DFT results

According to r2SCAN+rVV10, IrLa4PSe2 [P2/m] has a reflectance at 450 nm of 38 %, a reflectance at 550 nm of 34 %, a reflectance at 633 nm of 28 % and a reflectance at 650 nm of 27 %. According to r2SCAN+rVV10, Ag5Te3 [I4/mcm] has a reflectance at 450 nm of 43 %, a reflectance at 550 nm of 43 %, a reflectance at 633 nm of 41 % and a reflectance at 650 nm of 41 %. At the r2SCAN level, ZnCoSc2 [Fm-3m] shows a reflectance at 450 nm of 40 %, a reflectance at 550 nm of 47 %, a reflectance at 633 nm of 49 % and a reflectance at 650 nm of 47 %. According to r2SCAN, Sc8CP3S4 [R-3m] has a reflectance at 450 nm of 34 %, a reflectance at 550 nm of 31 %, a reflectance at 633 nm of 28 % and a reflectance at 650 nm of 27 %. According to r2SCAN, TiHfCAs [P-3m1] has a reflectance at 450 nm of 43 %, a reflectance at 550 nm of 45 %, a reflectance at 633 nm of 43 % and a reflectance at 650 nm of 44 %. At the r2SCAN level, cubic AlPt3 shows a reflectance at 450 nm of 68 %, a reflectance at 550 nm of 62 %, a reflectance at 633 nm of 60 % and a reflectance at 650 nm of 59 %. At the r2SCAN level, Y3Rh4Zn4 [Immm] shows a reflectance at 450 nm of 62 %, a reflectance at 550 nm of 64 %, a reflectance at 633 nm of 63 % and a reflectance at 650 nm of 63 %. According to r2SCAN, ScMgTl2 [P4/mmm] has a reflectance at 450 nm of 57 %, a reflectance at 550 nm of 66 %, a reflectance at 633 nm of 68 % and a reflectance at 650 nm of 69 %. At the r2SCAN level, Ga2TaTi3C2 [P3m1] shows a reflectance at 450 nm of 49 %, a reflectance at 550 nm of 47 %, a reflectance at 633 nm of 50 % and a reflectance at 650 nm of 50 %. According to r2SCAN, ZnMg3Ba [P2_1/m] has a reflectance at 450 nm of 66 %, a reflectance at 550 nm of 68 %, a reflectance at 633 nm of 69 % and a reflectance at 650 nm of 68 %. At the r2SCAN level, Pd5In2Bi [I4/mmm] shows a reflectance at 450 nm of 48 %, a reflectance at 550 nm of 56 %, a reflectance at 633 nm of 61 % and a reflectance at 650 nm of 63 %. According to r2SCAN, Au3La6N2 [I4/mmm] has a reflectance at 450 nm of 32 %, a reflectance at 550 nm of 48 %, a reflectance at 633 nm of 53 % and a reflectance at 650 nm of 53 %. According to r2SCAN, Sn8AgCa2 [P4/mmm] has a reflectance at 450 nm of 76 %, a reflectance at 550 nm of 80 %, a reflectance at 633 nm of 81 % and a reflectance at 650 nm of 81 %. At the r2SCAN level, AlZnHfSc [P4mm] shows a reflectance at 450 nm of 57 %, a reflectance at 550 nm of 57 %, a reflectance at 633 nm of 57 % and a reflectance at 650 nm of 58 %. According to r2SCAN, Nd2MgCu2 [P4/mbm] has a reflectance at 450 nm of 49 %, a reflectance at 550 nm of 54 %, a reflectance at 633 nm of 58 % and a reflectance at 650 nm of 58 %. At the r2SCAN level, IrNi2Si [Fmmm] shows a reflectance at 450 nm of 56 %, a reflectance at 550 nm of 58 %, a reflectance at 633 nm of 56 % and a reflectance at 650 nm of 57 %.